DFT results

| compound | space group | case | method | remark | result | observed |
|---|---|---|---|---|---|---|
| Hf4 N5 Zr1 | R-3m, no. 166 | neutral Hf-site vacancy (site 1 of 2), 40-atom simulation cell, with respect to the elemental phases | MACE-MPA-0 (machine-learned potential) | - | ΔE_f 2.45 eV | - |
| Bi2 In2 Ni3(001) slab | C2/m, no. 12 | thickness t = 10.4 Å | PBE | - | near-Fermi-level density of states (DOS, window half-width ≈ 0.2 eV) 0.677 states/eV per atom | - |
| Al4 As3 P1 | Pmm2, no. 25 | - | RPBE | - | computed E_gap 1.47 eV | - |
| hcp Co(0001) slab | P63/mmc, no. 194 | thickness t = 14.1 Å | MACE-MPA-0 (machine-learned potential) | - | surface energy γ 2.27 J/m2 | Co (β (HCP), P63/mmc): mean surface energy 2.1 J/m² |
| In2GaAs3 | I-4m2 | (100) surface, 6.3 Å film | PW91 | - | IP 4.88 eV | - |
| GeSi5N8 | Pm | neutral Si interstitial, 28-atom cell, from the pure elements | WC | doubtful: it includes the strain energy of another functional's geometry | ΔE_f 4.52 eV | - |
| Al3 In1 N4 | P3m1, no. 156 | neutral N-site vacancy (site 1 of 8), 48-atom simulation cell, with respect to the elemental phases | PBEsol | - | ΔE_f 4.57 eV | - |
| SnSi4 | C2/m | - | PBE | - | computed maximum gap around the Fermi energy 0.202 eV | - |
| In4 Mg1 S8 Zn1 | F-43m, no. 216 | - | PBE | - | average high-frequency dielectric constant 6.818; long-wavelength index of refraction (isotropic average) 2.611; optical anisotropy Δn (n_e − n_o) 0.000 | - |
| Fe2 Ni3 | C2/m, no. 12 | - | MACE-MPA-0 (machine-learned potential) | - | formation energy -0.03 eV per atom | - |
| Cd1 O1(110) slab | Fm-3m, no. 225 | thickness t = 8.3 Å | PBE+D3 | - | surface energy γ 1.49 J/m2 | Cd1 O1 (Fm-3m): mean surface energy 0.5 J/m² (rough surface enthalpy from heat of dissolution of powder, heat of solution calorimetry) |
| monoclinic NaNiO2(100) slab | - | thickness t = 10.1 Å | optB88-vdW | - | magnetization M 0.25 μB/atom | - |
| Mn2CoO3 | Immm | (001) surface, 4.5 Å film | PBEsol | - | average nearest-neighbor distance 2.084 Å; distance between the top and bottom atomic planes of the slab 2.902 Å; separation of the closest pair of atoms 2.068 Å | - |
| Cd1 Se2 Zn1 | P-4m2, no. 115 | - | r²SCAN+D4 | - | arithmetic mean of the Voigt and Reuss shear moduli 14.18 GPa; VRH Young's modulus 35.92 GPa | - |
| WMo3S4Se4 | P3m1 | Cr substituting for Mo (site 1 of 3), 1 in 9 | PET-OMat-S+D3(BJ) (machine-learned potential) | - | substitution energy 0.55 eV | - |
| Al1 In1 S3 | Cm, no. 8 | - | HSE06 | - | computed E_gap 1.87 eV | - |
| Cd3 S1 Se2 Te1 Zn1 | Cm, no. 8 | - | HSE06@PBE | - | computed E_gap 1.50 eV | - |
| SnGeSi | P3m1 | neutral Ge vacancy (next to 1 Ge and 3 Sn), 24-atom cell, from the pure elements | PW91 | doubtful: it includes the strain energy of another functional's geometry | ΔE_f 1.16 eV | - |
| As1 Ga2 P1 | Cm, no. 8 | neutral Cu at an interstitial site, 36-atom supercell under -0.75% (11-20) biaxial strain ({110} of the parent cubic lattice) | PBEsol | - | computed maximum gap around the Fermi energy 0.666 eV; computed gap between the highest occupied and lowest unoccupied levels 0.000 eV | undoped GaP0.5As0.5 (alloy, F-43m): band gap 2.05 eV |
| Hf1 N3 Nb1 Zr1(010) slab | Imm2, no. 44 | thickness t = 9.0 Å | PBE | - | surface energy γ 1.42 J/m2 | - |
| B82-Zr2Al(11-20) slab | P63/mmc, no. 194 | thickness t = 7.3 Å | PBE | doubtful: it includes the strain energy of another functional's geometry | surface energy γ 1.79 J/m2 | - |
| Cu2 P2 Zr1(0001) slab | P-3m1, no. 164 | thickness t = 6.1 Å | PBEsol | - | average nearest-neighbor distance 2.298 Å; distance between the top and bottom atomic planes of the slab 3.764 Å; separation of the closest pair of atoms 2.197 Å | - |
| AuCu3Sn4 | C2/m | (010) surface, 10.5 Å film | r2SCAN | doubtful: it includes the strain energy of another functional's geometry | surface energy γ 0.84 J/m2 | - |
| Cu1 Ni1(11-20) slab | P-6m2, no. 187 | thickness t = 8.6 Å | EAM (force field) | - | surface energy γ 2.75 J/m2 | - |